## β-HfBaP₂O₈
HSE06 hybrid DFT results
calculated E_gap: 6.31 eV

## Hg₃Cd₃Se₂S₄ (Cm, #8)
DFT (PBEsol) results
remark: doubtful: the gap is so narrow that the bands may be crossed or inverted
calculated E_gap: 0.06 eV